GaAl7N8 (Cm), Si on Al's site, an ordered alloy, on the 4b site with 4 N neighbours at a mean 1.89 Å
functional: DD-RSH-CAM
nearest-neighbour Si–N distance, charge state +1: 1.77 angstrom
displacement of Si from the lattice site in charge state +1: 0.01 angstrom

wurtzite gallium(III) nitride, Si interstitial
functional: r2SCAN
nearest-neighbour Si–N distance, charge state +4: 1.71 angstrom
nearest-neighbour Si–N distance, charge state +2: 1.79 angstrom
nearest-neighbour Si–N distance, charge state 0: 1.65 angstrom

InAl7N8 (Cm), Si on N's site, an ordered alloy, on the 2a site with 4 Al neighbours at a mean 1.94 Å
functional: r2SCAN
nearest-neighbour Si–N distance, charge state +5: 1.87 angstrom
displacement of Si from the lattice site in charge state +5: 1.60 angstrom
nearest-neighbour Si–Al distance, charge state +1: 2.31 angstrom
displacement of Si from the lattice site in charge state +1: 0.16 angstrom
nearest-neighbour Si–Al distance, charge state 0: 2.29 angstrom
displacement of Si from the lattice site in charge state 0: 0.14 angstrom

BN (F-43m), Si on B's site
functional: r2SCAN
nearest-neighbour Si–N distance, charge state +1: 1.67 angstrom
displacement of Si from the lattice site in charge state +1: 0.00 angstrom

orthorhombic tantalum(V) nitride, Si dopant on a Ta site, 8f Wyckoff site, 6 N neighbours, mean distance 2.09 Å
functional: DD-RSH-CAM
nearest-neighbour Si–N distance, charge state +3: 1.76 angstrom
displacement of Si from the lattice site in charge state +3: 0.63 angstrom
nearest-neighbour Si–N distance, charge state -1: 1.74 angstrom
displacement of Si from the lattice site in charge state -1: 0.22 angstrom

ScAl$_7$N$_8$ (Cm, monoclinic), Si dopant on a Sc site, atomically ordered alloy
functional: HSE06
nearest-neighbour Si–N distance, charge state +1: 1.77 angstrom
displacement of Si from the lattice site in charge state +1: 0.05 angstrom

wurtzite InN (P63mc), interstitial Si
functional: HSE06
nearest-neighbour Si–N distance, charge state +4: 1.76 angstrom

YAl$_3$N$_4$ (Cm, monoclinic), Si dopant on an Al site, chemically ordered alloy, 2a site, 4 N neighbors, mean bond length 1.96 Å
functional: HSE06
nearest-neighbour Si–N distance, charge state +1: 1.78 angstrom
displacement of Si from the lattice site in charge state +1: 0.14 angstrom
nearest-neighbour Si–N distance, charge state -1: 1.81 angstrom
displacement of Si from the lattice site in charge state -1: 0.31 angstrom